1. wurtzite MgO (P63mc): DFT (PBEsol) unit-cell parameter a 3.301 angstrom, unit-cell edge length c 5.016 angstrom, density 2.828 g/cm^3, average nearest-neighbor distance 1.974 angstrom, minimum first-shell coordination distance d_min of O 1.974 angstrom, longest O bond length in the first coordination shell 1.992 angstrom; vs experiment: MgO (periclase, Fm-3m): density 3.56 g/cm³ (synthetic)